[LDA] rhombohedral Pt₃NiO₈ in R3̄m, 2D slab, thickness 1 layer: computed minimum direct band gap = 0.929 eV
[r²SCAN] orthorhombic CdTe in Pmmn: computed minimum direct band gap = 1.209 eV [measured: CdTe (zinc blende, F-43m): band gap = 1.5 eV]